Calculated properties

1. NbMoS$_{4}$ [P-6m2], Nb-site Ti (TiNb), 1-in-4 replacement: PET-OMat-S (machine-learned potential) (remark: doubtful: it includes the strain energy of another functional's geometry) ΔE$_{sub}$ -0.25 eV
2. antimonselite (Sb$_{2}$Se$_{3}$), Se-site As (AsSe) (3-fold site), 1-in-24 replacement: PBE+D3(BJ) ΔE$_{sub}$ 1.24 eV
3. cubic KTaO$_{3}$, Ta-site Nb (NbTa), 1-in-8 replacement: MACE-MPA-0 (machine-learned potential) ΔE$_{sub}$ 1.12 eV
4. baddeleyite-type TaNO, O-site Cl (ClO), 1-in-8 replacement: SevenNet-l3i5 (machine-learned potential) ΔE$_{sub}$ 4.43 eV
5. Li$_{2}$SrHfGe$_{2}$ [P-62m], Ge-site As (AsGe) (next to 6 Li), 1-in-12 replacement: RPBE (remark: doubtful: it includes the strain energy of another functional's geometry) ΔE$_{sub}$ -0.91 eV
6. Sc$_{7}$Cl$_{10}$ [C2/m], Cl-site O (OCl) (site 2 of 5), 1-in-20 replacement: DFT-r2SCAN (remark: doubtful: it includes the strain energy of another functional's geometry) ΔE$_{sub}$ -2.36 eV
7. TaNbCoAl [F-43m], Nb-site W (WNb), 1-in-8 replacement: DFT-PBEsol ΔE$_{sub}$ -0.08 eV
8. VCo$_{4}$Ni$_{3}$Si$_{4}$ [Pm], Ni-site Al ($\mathrm{Al_{Ni}}$) (site 2 of 3), 1-in-6 replacement: DFT-PBE (remark: doubtful: it includes the strain energy of another functional's geometry) ΔE$_{sub}$ 0.47 eV
9. Na3AsSe3 [P213], S substituting for Se, 1 in 12: DFT (LDA) (remark: doubtful: it includes the strain energy of another functional's geometry) ΔE$_{sub}$ -0.32 eV
10. TiNbCuAl$_{5}$ [P4/mmm], Nb-site Zr (ZrNb), 1-in-4 replacement: DFT-r2SCAN ΔE$_{sub}$ -0.03 eV
11. Se [P3$_{1}$21], substitutional S (SSe), 1-in-27 replacement: revPBE+D3(BJ) (remark: doubtful: it includes the strain energy of another functional's geometry) ΔE$_{sub}$ -0.06 eV
12. RuSbAs [Pmn21], Pb substituting for As, under -1% of biaxial strain in the (010) plane (on the ordered crystal's own axes), 1 in 8: PET-OMat-S (machine-learned potential) ΔE$_{sub}$ 1.67 eV